Crystal	Space group	Case	Method	Remark	Result	experiment
2H-SiC	P6_3mc, no. 186	Ir_Si, 2.78% Ir doping	hybrid DFT (HSE06)	doubtful: the run may have ended in a false, metastable or unconverged electronic or spin state	theoretical widest gap near the Fermi level 1.641 eV; theoretical gap between filled and empty levels 0.000 eV; net spin moment of the cell 0.500 μB; largest spin moment on one atom 0.240 μB	undoped SiC (2H, P63mc): band gap = 3.3 eV
BaSrAg2Sb2	P-3m1, no. 164	neutral Vac_Sb, supercell size: 24 atoms	DFT (PBEsol)	doubtful: the moment doesn't fit the electron count, so bands are partly filled on this k-mesh	net spin moment of the cell 0.552 μB; largest spin moment on one atom 0.023 μB	-
ThSi2-type YSi2	I41/amd	Cd substituting for Y, 1 in 18	hybrid DFT (HSE06)	-	density of states within about 0.4 eV of the Fermi level 0.355 states/eV per atom	-
TaW5Mo	Fmm2	V substituting for W (site 1 of 5), 5% V	hybrid DFT (HSE06)	-	density of states within about 0.4 eV of the Fermi level 0.354 states/eV per atom	-